Simulation summary

yttrium impurity on the Ti site at the C49 TiSi$_2$(021)/Si(110) interface (1.19 x 10^14 cm^-2) was studied in DFT-r2SCAN (remark: an idealized interface; this method failed its lab check), where its shift of the electron barrier (doped less clean) equals -0.01 eV. Within DFT-r2SCAN, Si(001)/TiSi(111) heterointerface with Sb atoms occupying Si sites (0.56 x 10^14 cm^-2) (remark: an idealized interface; this method failed its lab check) is found to have a shift of the electron barrier (doped less clean) of -0.06 eV. Ga substituting for Si at the CoSi$_2$(001)/Si(001) interface with a half monolayer of Co (1.69 x 10^14 cm^-2) was studied in DFT-r2SCAN (remark: an idealized interface; this method failed its lab check), where its shift of the electron barrier (doped less clean) equals 0.05 eV. Within DFT-r2SCAN, Bi in place of Si at the interface of C49-TiSi2(021) on Si(110) (1.19×10¹⁴ per cm²) (remark: an idealized interface; this method failed its lab check) is found to have a shift of the electron barrier (doped less clean) of -0.12 eV.